First-principles data

PbNi4La (space group Cmmm); r2SCAN (remark: doubtful: it includes the strain energy of another functional's geometry); formation energy from the elements: -0.19 eV per atom
HgLiFrSe2 (space group I-4m2); PET-MAD-S 1.6 (machine-learned potential); formation energy from the elements: -1.02 eV per atom
chalcopyrite copper aluminum sulfide; vdW-DF3-opt1; formation energy from the elements: -0.95 eV per atom
brannerite-type ZnV2O6 (space group C2/m); r2SCAN; formation energy from the elements: -2.36 eV per atom
Ag3Pt (space group I4/mmm); HSE06; formation energy from the elements: -0.01 eV per atom
AlMgY2 (space group P4/mmm); MS1; formation energy from the elements: -0.31 eV per atom
Hf4NiP (space group P4/mcc); BEEF-vdW; formation energy from the elements: -0.63 eV per atom
RhCa2O4 (space group I4/mmm); r2SCAN; formation energy from the elements: -2.21 eV per atom